Computed values

Ba3N (P63/mcm) by r²SCAN+rVV10 -> elastic shear modulus 6 GPa, elastic modulus (E) 15 GPa